First-principles data

Task: estimate the r2SCAN result for the iron cobalt germanide FeCo2Ge (P4/mmm, No. 123) (remark: doubtful: the cell and its end members may not have kept one structure).
Answer: mixing enthalpy with respect to Pm-3m Fe3Ge and Pm-3m Co3Ge -192.4 meV/atom